Computed values

Mg₂CoZnO₄ [No. 25]; PBEsol; a-axis length 2.948 Å; unit-cell edge length b 2.989 Å; lattice constant c 8.495 Å